First-principles data

We ran r²SCAN on tetragonal Fe2MnAl in No. 107 and found that its ∂Pa/∂T at constant strain at 300 K is 4.9 MPa/K, its temperature derivative of thermal pressure in the b direction at 300 K is 4.9 MPa/K and its thermal pressure slope ∂Pth/∂T along c at 300 K is 2.9 MPa/K.
We ran r2SCAN+rVV10 on trigonal MoSeS in No. 164 and found that its ∂Pa/∂T at constant strain at 300 K is 1.8 MPa/K, its temperature derivative of thermal pressure in the b direction at 300 K is 1.8 MPa/K and its thermal pressure slope ∂Pth/∂T along c at 300 K is 0.47 MPa/K.
We ran r²SCAN on PbZrO3 in Pbam and found that its ∂Pa/∂T at constant strain at 300 K is 1.4 MPa/K, its temperature derivative of thermal pressure in the b direction at 300 K is 1.8 MPa/K and its thermal pressure slope ∂Pth/∂T along c at 300 K is 4.0 MPa/K.
We ran r²SCAN on tetragonal BaAg2Sn2 in No. 139 and found that its ∂Pa/∂T at constant strain at 300 K is 2.9 MPa/K, its temperature derivative of thermal pressure in the b direction at 300 K is 2.9 MPa/K and its thermal pressure slope ∂Pth/∂T along c at 300 K is 2.3 MPa/K.
When 15R-SiC is calculated with r²SCAN, the ∂Pa/∂T at constant strain at 300 K is 1.6 MPa/K, the temperature derivative of thermal pressure in the b direction at 300 K is 1.6 MPa/K and the thermal pressure slope ∂Pth/∂T along c at 300 K is 1.6 MPa/K.
When tetragonal Cu4TiS4 in No. 121 is calculated with r²SCAN, the ∂Pa/∂T at constant strain at 300 K is 3.3 MPa/K, the temperature derivative of thermal pressure in the b direction at 300 K is 3.3 MPa/K and the thermal pressure slope ∂Pth/∂T along c at 300 K is 2.9 MPa/K.
When tetragonal PbTiO3 in P4mm is calculated with r²SCAN, the ∂Pa/∂T at constant strain at 300 K is 2.9 MPa/K, the temperature derivative of thermal pressure in the b direction at 300 K is 2.9 MPa/K and the thermal pressure slope ∂Pth/∂T along c at 300 K is 1.2 MPa/K.
We ran r2SCAN+rVV10 on tetragonal BeGeSb2 in No. 122 and found that its ∂Pa/∂T at constant strain at 300 K is 1.1 MPa/K, its temperature derivative of thermal pressure in the b direction at 300 K is 1.1 MPa/K and its thermal pressure slope ∂Pth/∂T along c at 300 K is 1.1 MPa/K.